First-principles data

According to HSE06, orthorhombic Sr₂MnO₃ in Immm (+1% uniaxial strain along [010]) has a calculated electronic band gap of 0.0 eV. At the MS-B86bl level, cubic Zr₃InN in Pm3̄m shows a calculated electronic band gap of 0.0 eV. At the DD-RSH-CAM level, monoclinic KHS (potassium hydrosulfide) in P2₁/m shows a calculated electronic band gap of 6.0 eV. At the r2SCAN level, InGaB2P3Sb in Cm (on the lattice of InGaB2As3Sb) shows an average nearest-neighbour interatomic distance of 2.196 angstrom and an average first-shell bond length around the P site of 2.235 angstrom. According to r2SCAN, cubic Mg₂ScCu in F4̄3m (on the lattice of Mg2ScPd) has an average nearest-neighbour interatomic distance of 2.901 angstrom and a mean bond length between the Cu site and its 8 nearest neighbours of 2.901 angstrom. At the PET-OMat-S+D3(BJ) (machine-learned potential) level, orthorhombic Zn₆SeSTe₄ in I222 (-2.4% biaxial strain in the (010) plane) (remark: without LO-TO splitting) shows a highest Γ-point phonon frequency of 286 cm⁻¹. According to HSE06, rhombohedral Sr₃W₂O₉ in R3̄m (on the lattice of Ba3W2O9) has a calculated direct gap Eg,dir of 3.959 eV. According to DD-r2SCANH, dehydroxylated pyrophyllite (Al2Si4O11) in P-1 (-1.5% uniaxial strain along [010]) has a calculated electronic band gap of 8.8 eV. At the PBEsol level, rhombohedral Ga₇AlP₈ in R3m shows a ΔHf of -0.4 eV per atom. At the Tersoff (force field) level, trigonal GeSi₂ in P3̄m1 (at 2 GPa) shows an average volume per atom of 20 Å3/atom. At the TM level, SrCaPt2Ga in Imm2 (-1.5% biaxial strain in the (010) plane) shows a calculated electronic band gap of 0.0 eV. At the PET-OMAD-S (machine-learned potential) level, half-Heusler TiNiGe in F4̄3m shows an average volume per atom of 15 Å3/atom. At the r2SCAN level, Zr4PdPt3Ge4 in P-43m shows a ΔHf of -1.1 eV per atom. According to r2SCAN, LaBiAl2O6 in R3 (+3% biaxial strain in the (0001) plane) has an ε⊥ (normal to the (0001) plane) of -1.196 %. At the PET-MAD-S 1.6+D3(BJ) (machine-learned potential) level, In2Ga2STe2Se in Pm shows an arithmetic mean of the Voigt and Reuss shear moduli of 14.72 GPa, a VRH-averaged elastic modulus E of 37.34 GPa, a highest Γ-point phonon frequency of the simulation cell of 282.8 cm⁻¹, an E_mix (ref. In₂Ga₂SSe₃ and In₂Ga₂STe₃, both Pm) of -4.128 meV atom⁻¹ and a Poisson's ratio νH in the Hill approximation of 0.268. According to SOGGA, L12 TiCo₃ in Pm3̄m (+0.75% biaxial strain in the (001) plane) has a lowest Γ-point phonon frequency excluding acoustic modes (imaginary reported as negative) of 191.6 cm⁻¹.